Calculated properties

tetragonal Si₂BAs [I4̄2d, tetragonal] by HSE06 with spin-orbit coupling → offset of the lowest direct bandgap above the fundamental bandgap (HSE06 hybrid functional with spin–orbit interaction) 0.00 eV, SOC-induced band gap narrowing (HSE06) 0.05 eV
trigonal Na₂Ba₂Ag₂Pb₃Bi₂Te₇ [P3m1, trigonal] by HSE06 with spin-orbit coupling → offset of the lowest direct bandgap above the fundamental bandgap (HSE06 hybrid functional with spin–orbit interaction) 0.19 eV, SOC-induced band gap narrowing (HSE06) -0.28 eV